{"compound": "nickel platinum antimonide Ni₆Pt₂Sb", "space_group": "P1̄, triclinic", "method": "r²SCAN+SOC", "orbital moment μL of Pt for spins parallel to [1 −0.36 −0.61] [μB]": 0.100, "orbital moment μL of Pt for spins parallel to [−0.27 1 −0.26] [μB]": 0.088}
{"compound": "nickel platinum silicide NiPtSi₂", "space_group": "P2₁/m, monoclinic", "system": "neutral Pt-site vacancy (V_{Pt}), Pt-rich regime", "method": "r2SCAN", "remark": "ends as Ni on Pt's site, 4.3 Å from a vacancy of Ni", "ΔEf [eV]": 2.16}
{"compound": "Nb-Pt-Ga compound Nb₁₂PtGa₃", "space_group": "Pmmm, orthorhombic", "method": "r2SCAN", "electric field gradient (EFG) Vzz at platinum nuclei [×10²¹ V/m²]": -2.23, "EFG asymmetry parameter η at the Pt site": 0.83}
{"compound": "epsilon-SnAg₃", "method": "r2SCAN", "hyperbolic bandwidth [eV]": 0.00}